Computed values

We ran SevenNet-l3i5 (machine-learned potential) on SnSc6GeSe4 in C2/m, #12 and found that its shear modulus (Hill average) is 31.19 GPa, its Young's modulus (Hill average) is 82.57 GPa, its Poisson's ratio (Hill average) is 0.324, its longitudinal speed of sound in a polycrystal is 4.884 km/s, its transverse speed of sound in a polycrystal is 2.493 km/s and its elastic Debye temperature is 299.4 K. We ran EAM (force field) on Co4Ti3Mg in R-3m, #166 and found that its lowest optical phonon at the zone centre (negative if imaginary) is 99.17 cm⁻¹. When YAg2Pb2 in I4/mmm is calculated with DFT (PBEsol), the density of states within about 0.2 eV of the Fermi level is 0.353 states/eV per atom, the shear modulus (Hill average) is 11.23 GPa, the Young's modulus (Hill average) is 31.90 GPa, the elastic constant C11 is 72.50 GPa, the elastic constant C12 is 62.19 GPa and the elastic constant C13 is 59.43 GPa. We ran PBEsol+D3(BJ) on GeS2 (germanium disulfide) in P42/nmc, #137 (2 GPa) and found that its electron effective mass is 0.21 m_e. We ran PBEsol+U on FeCu2SiS4 in Pmn21, #31 (parallel magnetic moments) and found that its magnetic moment is 0.50 μB/atom. When AlCr in P4/nmm, #129 is calculated with DFT (LDA), the volume is 12.5 Å³/atom. We ran PET-MAD-S 1.6 (machine-learned potential) on Y3Mg2 in P4/mmm, #123 and found that its bulk modulus is 39 GPa. We ran GAM on GaAl8Si in P1, #1 and found that its formation energy is -0.03 eV/atom. We ran PET-OMat-S (machine-learned potential) on CoIr2Zr in P4/mmm, #123 (biaxially strained by -3.6% in the (100) plane) and found that its volume is 14.3 Å³/atom. When VSb3Se8 in R-3m is calculated with vdW-DF2, the formation energy is -0.25 eV/atom. When Au5Cr3 in Cmmm, #65 (biaxially strained by +3% in the (001) plane) is calculated with DFT (PBEsol) (remark: not the ground state), the longest distance from Cr to its first shell of neighbours is 3.093 Å and the strain normal to the (001) plane is -3.781 %. We ran DFT (PBEsol) on Al5NAs2Sb2 in Cm, #8 (1 GPa) and found that its calculated band gap is 0.00 eV.